Compound & Space group & Case & Theory & Result \\
\hline
Pd$_2$CuSn & I4/mmm, No. 139 & (010) in-plane biaxial strain of -4.5%, no out-of-plane cell relaxation & LDA & mean density of states in a window of roughly ±0.2 eV centred on E$_F$ 0.363 states/eV per atom; mean Fermi velocity ⟨v$_F$⟩ 8.253 10⁵ m/s \\
HfZr$_2$Al & P4/mmm, No. 123 & - & LDA & mean density of states in a window of roughly ±0.2 eV centred on E$_F$ 0.752 states/eV per atom \\
YNiAuZn & R3m & - & MS-PBEl & mean density of states in a window of roughly ±0.2 eV centred on E$_F$ 0.560 states/eV per atom; mean Fermi velocity ⟨v$_F$⟩ 5.449 10⁵ m/s \\
Pt$_2$Al & Fm$\bar{3}$m, No. 225 & - & HSE06 & mean density of states in a window of roughly ±0.2 eV centred on E$_F$ 0.254 states/eV per atom; mean Fermi velocity ⟨v$_F$⟩ 11.26 10⁵ m/s \\